DFT results

Ni6SnSe2 (nickel tin selenide) [I4mm]; DFT-r2SCAN; formation energy: -0.20 eV/atom
(11-20)-oriented NaFeO6I surface [P312], 5.0 Å thick; HISS; net magnetic moment: 0.44 μB/atom
Ag8As (silver arsenide) [I4/mmm], (100) facet, 13.0 Å thick; DFT-r2SCAN; density of states within about 0.2 eV of the Fermi level: 0.339 states/eV per atom
pyrite-type ZnO2, Li at the Zn position (Li_Zn), sublattice concentration 1/16; r²SCAN+rVV10; substitution energy: -0.31 eV